Computed values

Gd-Ta co-doped m-HfO2 (P21/c), 6.25 cat% Gd and 6.25 cat% Ta, zero pressure, one Hf28Gd2Ta2O64 SQS | DFT (LDA) (remark: not checked against measurements) | average high-frequency dielectric constant ε∞ 5.04
HfO2 in the tetragonal P42/nmc structure with Er replacing 6.25% of the cations, charge-balanced by vacancies on 1.56% of the O sites, zero pressure, one Hf30Er2O63 SQS | r2SCAN+rVV10 (remark: not checked against measurements) | average high-frequency dielectric constant ε∞ 4.72
tetragonal (P42/nmc) ZrO2 with Al on 3.12% of the cation sites and F on 1.56% of the anion sites, stress-free, one quasi-random Zr31AlO63F cell | DFT-PBEsol (remark: not checked against measurements) | average high-frequency dielectric constant ε∞ 5.49
P21/c ZrO2 co-doped with 3.12% Al and 3.12% Sc on the cation sublattice, charge-compensated by vacancies on 1.56% of O sites, zero pressure, one Zr30AlScO63 SQS | DFT-r2SCAN (remark: not checked against measurements) | average high-frequency dielectric constant ε∞ 4.78
tetragonal (P42/nmc) Hf0.5Zr0.5O2 with N on 6.25% of the anion sites and compensating vacancies on 3.12% of the O sites, stress-free, one quasi-random Hf16Zr16O58N4 cell | r2SCAN+rVV10 (remark: not checked against measurements; the tetragonal cell is distorted, and is tetragonal only on average; the cell is held, and may deform if free) | average high-frequency dielectric constant ε∞ 5.13
Hf0.5Zr0.5O2 in the tetragonal P42/nmc structure with Ga replacing 18.8% of the cations, charge-balanced by vacancies on 4.69% of the O sites, zero pressure, one Hf13Zr13Ga6O61 SQS | DFT-PBEsol (remark: not checked against measurements; the tetragonal cell is distorted, and is tetragonal only on average) | average high-frequency dielectric constant ε∞ 5.06
tetragonal P42/nmc phase of Hf0.5Zr0.5O2 with 1.56% of the O sublattice left vacant without charge compensation, εxx = εyy = -2% referred to the polar phase's (001) plane, this phase's own lowest-energy orientation, one SQS realization, Hf16Zr16O63 | DFT-r2SCAN (remark: not checked against measurements) | average high-frequency dielectric constant ε∞ 5.09
monoclinic (P21/c) HfO2 with Gd on 12.5% of the cation sites, Ge on 6.25% of the cation sites and compensating vacancies on 3.12% of the O sites, stress-free, one quasi-random Hf26Gd4Ge2O62 cell | DFT-HSE06 (remark: not checked against measurements; a more distorted form of the stress-free monoclinic phase is lower) | average high-frequency dielectric constant ε∞ 4.14
polar orthorhombic (Pca21) HfO2 with Ca on 6.25% of the cation sites and Mo on 6.25% of the cation sites, stress-free, one quasi-random Hf28Ca2Mo2O64 cell | DFT-r2SCAN (remark: not checked against measurements) | average high-frequency dielectric constant ε∞ 4.90
monoclinic (P21/c) ZrO2 with Sc on 6.25% of the cation sites and Ta on 6.25% of the cation sites, stress-free, one quasi-random Zr28Sc2Ta2O64 cell | DFT-HSE06 (remark: not checked against measurements) | average high-frequency dielectric constant ε∞ 4.53
HfO2 in the tetragonal P42/nmc structure with Al replacing 6.25% of the cations, charge-balanced by vacancies on 1.56% of the O sites, εxx = εyy = 0% referred to the polar phase's (111) plane, this phase's own lowest-energy orientation, one SQS realization, Hf30Al2O63 | r2SCAN+rVV10 (remark: not checked against measurements; the tetragonal cell is distorted, and is tetragonal only on average) | average high-frequency dielectric constant ε∞ 4.62
P21/c monoclinic phase of Hf0.5Zr0.5O2 with Sb dopants at 12.5% of cation sites and charge-neutralizing O vacancies at 3.12% of sites, zero pressure, one Hf14Zr14Sb4O62 SQS | DFT-HSE06 (remark: not checked against measurements) | average high-frequency dielectric constant ε∞ 4.56
P21/c HfO2 co-doped with 3.12% La and 3.12% Al on the cation sublattice, charge-compensated by vacancies on 1.56% of O sites, zero pressure, one Hf30LaAlO63 SQS | DFT-HSE06 (remark: not checked against measurements) | average high-frequency dielectric constant ε∞ 4.23
polar orthorhombic ZrO2 (space group Pca2_1) with 6.25% of the cations replaced by Sc and 6.25% by V, zero pressure, one Zr28Sc2V2O64 SQS | r2SCAN+rVV10 (remark: not checked against measurements) | average high-frequency dielectric constant ε∞ 5.21
polar o-Hf0.5Zr0.5O2 with 3.12% of the cations replaced by Mg and 1.56% of the O sites left vacant as compensation, zero pressure, one Zr16Hf15MgO63 SQS | DFT-PBEsol (remark: not checked against measurements) | average high-frequency dielectric constant ε∞ 5.25
polar orthorhombic (Pca21) HfO2 with Ce on 3.12% of the cation sites, zero pressure, one Hf31CeO64 SQS | DFT-HSE06 (remark: not checked against measurements) | average high-frequency dielectric constant ε∞ 4.46